Im-3 IrAs3(110)/Fm-3m NaBr(110) junction, coincidence cell 2 by r²SCAN+rVV10 → work of separation (WoS) 0.709 J m-2, minimum distance across the interface d_min 2.64 Å, dipole-induced potential shift at the interface 1.04 eV
P63/mmc Ru(10-11)/Fm-3m Cu(110) junction, coincidence cell 4 by r²SCAN+rVV10 → work of separation (WoS) 3.81 J m-2, minimum distance across the interface d_min 2.34 Å, contact potential 0.457 eV